isolated slab with 4 metal-atom layers built from bulk P21/c HfO2 in the (001) orientation, with 2 H2O taken up on each face per 26 Å² cell; one-shot HSE06 on r2SCAN+rVV10 orbitals and geometries (remark: the same calculation in r2SCAN+rVV10 missed its lab check); surface energy per unit area (mean of both faces, relative to the crystal and free H2O at 0 K): 0.04 J m-2; average adsorption energy E_ads per H2O molecule, referenced to the clean slab (negative if favourable): -1.278 eV
a free-standing (110) film of 6 cation layers cut from tetragonal (P42/nmc) Hf0.5Zr0.5O2, indexed on a 3.6 × 3.6 × 5.2 Å cell, Hf and Zr in alternate planes, with 2 × (O replaced by 2 F) on each face per 26 Å² cell; r2SCAN+rVV10 (remark: not checked against measurements; it may have no barrier to the lower form; only metastable); surface energy per unit area (mean of both faces, relative to the crystal and free HF and H2O at 0 K): -1.37 J m-2; formation energy relative to bulk monoclinic P21/c and gas-phase HF and H2O at 0 K: -278.0 meV per cation; energy of the exchange reaction between the bare film and HF, evolving H2O, per O replaced by 2 F (negative if exothermic): -2.913 eV; energy relative to the most stable structure found for this film: 60 meV per cation; absolute vacuum-level difference between the two surfaces: 0.00 eV; ionization energy shift with respect to the bare film (referenced to the bulk band edge, average of both faces): 0.15 eV
isolated slab with 8 metal-atom layers built from bulk P21/c ZrO2 in the (110) orientation, with 1 HF taken up on each face per 39 Å² cell; r2SCAN on r2SCAN+rVV10 geometries (remark: not checked against measurements); surface energy per unit area (mean of both faces, relative to the crystal and free HF at 0 K): 0.50 J m-2; E_form from bulk monoclinic P21/c and free molecular HF at 0 K: 150.0 meV per cation; average adsorption energy E_ads per HF molecule, referenced to the clean slab (negative if favourable): -2.388 eV